r²SCAN predicts that vacancy-mediated cadmium diffusion on the zinc sublattice in zinc-blende ZnS (path: the lowest for long-range travel, charge -2) (remark: a rival form or path lies close; not checked against measurements) has a lowest principal value of the saddle's elastic dipole less the ground state's orientation average (positive if it expands the crystal) of -5.3 eV, a middle principal value of the saddle's elastic dipole less the ground state's orientation average (positive if it expands the crystal) of -1.1 eV and a highest principal value of the saddle's elastic dipole less the ground state's orientation average (positive if it expands the crystal) of 2.3 eV. GGA-PBEsol predicts that vacancy-mediated titanium diffusion on the calcium sublattice in cubic calcium fluoride (path: the lowest for long-range travel, charge 0) (remark: a rival form or path lies close; not checked against measurements) has a lowest principal value of the saddle's elastic dipole less the ground state's orientation average (positive if it expands the crystal) of -3.2 eV, a middle principal value of the saddle's elastic dipole less the ground state's orientation average (positive if it expands the crystal) of 4.4 eV and a highest principal value of the saddle's elastic dipole less the ground state's orientation average (positive if it expands the crystal) of 11.5 eV. GGA-PBEsol predicts that interstitial cobalt diffusion in baddeleyite (zirconia) (path: the lowest for long-range travel within one plane, charge +3) (remark: a change of spin could lower the barrier; a rival form or path lies close; the supercell may bias an open shell's anisotropy; not checked against measurements) has a lowest principal value of the saddle's elastic dipole less the ground state's orientation average (positive if it expands the crystal) of 8.5 eV, a middle principal value of the saddle's elastic dipole less the ground state's orientation average (positive if it expands the crystal) of 14.7 eV and a highest principal value of the saddle's elastic dipole less the ground state's orientation average (positive if it expands the crystal) of 25.9 eV. RPBE predicts that vacancy-mediated tungsten diffusion on the tantalum sublattice in θ-tantalum nitride (space group P-6m2) (path: the lowest for long-range travel along one line) (remark: a rival form or path lies close; not checked against measurements) has a lowest principal value of the saddle's elastic dipole less the ground state's orientation average (positive if it expands the crystal) of -1.4 eV, a middle principal value of the saddle's elastic dipole less the ground state's orientation average (positive if it expands the crystal) of 9.1 eV and a highest principal value of the saddle's elastic dipole less the ground state's orientation average (positive if it expands the crystal) of 14.4 eV. HSE06 predicts that interstitial antimony diffusion in InP (indium phosphide) (path: the lowest for long-range travel, charge +1) (remark: a rival form or path lies close; the same calculation in r2SCAN missed its lab check) has a lowest principal value of the saddle's elastic dipole less the ground state's orientation average (positive if it expands the crystal) of -7.1 eV, a middle principal value of the saddle's elastic dipole less the ground state's orientation average (positive if it expands the crystal) of -2.3 eV and a highest principal value of the saddle's elastic dipole less the ground state's orientation average (positive if it expands the crystal) of 5.1 eV. r²SCAN predicts that interstitial chromium diffusion in rhombohedral lanthanum aluminate (path: the lowest for long-range travel, charge +2) (remark: rough, as the host's stress is far from linear; a rival form or path lies close; the supercell may bias an open shell's anisotropy; not checked against measurements) has a lowest principal value of the saddle's elastic dipole less the ground state's orientation average (positive if it expands the crystal) of -8.5 eV, a middle principal value of the saddle's elastic dipole less the ground state's orientation average (positive if it expands the crystal) of -5.5 eV and a highest principal value of the saddle's elastic dipole less the ground state's orientation average (positive if it expands the crystal) of 32.5 eV. RPBE gives vacancy-mediated germanium diffusion on the tantalum sublattice in Ta (tantalum) (space group Im-3m) (path: the lowest for long-range travel) (remark: the same calculation in PBEsol missed its lab check) a lowest principal value of the saddle's elastic dipole less the ground state's orientation average (positive if it expands the crystal) of -3.2 eV, a middle principal value of the saddle's elastic dipole less the ground state's orientation average (positive if it expands the crystal) of 2.1 eV and a highest principal value of the saddle's elastic dipole less the ground state's orientation average (positive if it expands the crystal) of 3.2 eV. GGA-PBEsol predicts that vacancy-mediated carbon diffusion on the oxygen sublattice in θ-alumina (path: the lowest for long-range travel along one line, charge 0) (remark: depends on the cell's size; not checked against measurements) has a lowest principal value of the saddle's elastic dipole less the ground state's orientation average (positive if it expands the crystal) of -38.2 eV, a middle principal value of the saddle's elastic dipole less the ground state's orientation average (positive if it expands the crystal) of 1.1 eV and a highest principal value of the saddle's elastic dipole less the ground state's orientation average (positive if it expands the crystal) of 51.9 eV.